transition-state theory on rev-vdW-DF2//r2SCAN+rVV10 gives iodoethane adsorbed on methylated a-SiO$_2$ (SiOCH model) with 2.8 Si-CH$_3$ and 1.4 OH per nm² (1.45 nm² cell, gas at 10 Pa) (remark: not checked against measurements; one patch of a glass that a learned potential made; the slab may have a lower form) a log₁₀ of the equilibrium fractional surface coverage of the undissociated molecule at 250 °C, reactions excluded of -8.3.